DFT-r2SCAN run on TiSi2 (Fddd), free-standing 0.62 nm thick (010) film, with a the shortest axis and c the longest, 9 atomic layers, both faces Si-terminated and cut 0.72 Å above the next Ti layer, with 4.9 H atoms/nm² adsorbed in an ordered layer on the top face (remark: not checked against measurements) finished: adsorption energy per H atom (against ½ H2, negative if bound, without zero-point energy) = -0.41 eV
DFT-HSE06 run on AlN, B_Al-B_Al complex, -1 charge state, S = 1/2, symmetry close to C1 (remark: this charge is never the stable one) finished: net spin on all the Al atoms = 0.28 electrons, net spin on all the B atoms = 0.47 electrons, net spin on all the N atoms = 0.25 electrons
DFT-r2SCAN run on monoclinic Ga2O3, point defect Li_Ga, charge -2, at a 6-fold site of Ga, Cs symmetry, atom: the defect's Li, with 6 O as neighbours finished: on-site force constant (stiffest axis, with all other atoms held) = 4.80 eV/Å², on-site force constant (middle axis, with all other atoms held) = 4.14 eV/Å², on-site force constant (softest axis, with all other atoms held) = 2.87 eV/Å²
RPBE + transition-state theory with a kT/h prefactor run on an As dangling bond (backed by three Ga) near the interface of HfO2 on GaAs(110), 1.2 Å into the GaAs from interface 2, the lower (110) face of GaAs against HfO2, total charge 0, reaction: As-H → bare As + H in a nearby bond (remark: one path at one site in one model; the bonds that change differ from those named; not checked against measurements) finished: log10 of the zero-point-corrected forward rate per second (at 125 °C) = -1.0, log10 of the zero-point-corrected forward rate per second (at 400 °C) = 4.9, log10 of the zero-point-corrected reverse rate per second (at 125 °C) = -1.1, log10 of the zero-point-corrected reverse rate per second (at 400 °C) = 4.9